DFT results

- orthorhombic Ga in Cmcm, No. 63, (010) surface, 4.0-Å-thick slab: r2SCAN+D3(BJ) (remark: doubtful) average DOS within approximately ±0.2 eV of the Fermi level 0.606 states/eV per atom
- tetragonal Hf2Si in I4/mcm, No. 140, substitutional gold on the silicon site (Au(Si)), 1 out of 8: MACE-MPA-0 (machine-learned potential) substitution energy E_sub 1.43 eV